DFT results

1. orthorhombic BaHfO6SnZr (#42): PBEsol mean distance from Hf to its 6 nearest neighbours 2.081 Å
2. monoclinic HfMn2Nb4P4Ti (#6): PBEsol mean distance from Hf to its 6 nearest neighbours 2.566 Å, mean distance from Ti to its 6 nearest neighbours 2.472 Å
3. monoclinic HfTe8TiZr2 (#10): PBE+D3(BJ) mean distance from Hf to its 6 nearest neighbours 2.863 Å, mean distance from Zr to its 6 nearest neighbours 2.867 Å
4. monoclinic Hf3SSe5 (#8): PBE+D3(BJ) mean distance from Hf to its 6 nearest neighbours 2.648 Å
5. monoclinic BaCaHfO6Zr (#6): r²SCAN mean distance from Hf to its 6 nearest neighbours 2.080 Å, mean distance from Zr to its 6 nearest neighbours 2.100 Å
6. HfTiO4 (C2/m): PBEsol mean distance from Hf to its 6 nearest neighbours 2.048 Å
7. monoclinic Hf2N5Ti2Zr (#12): r²SCAN mean distance from Hf to its 6 nearest neighbours 2.221 Å
8. monoclinic Hf3S5Se3W (#6): PBE+D3(BJ) mean distance from Hf to its 6 nearest neighbours 2.590 Å
9. triclinic C8HfNb2Ta4Ti (#2): r²SCAN mean distance from Hf to its 6 nearest neighbours 2.265 Å
10. HfGeZrTiO8 (Pm): PBEsol mean distance from Hf to its 6 nearest neighbours 2.072 Å, mean distance from Ge to its 6 nearest neighbours 1.943 Å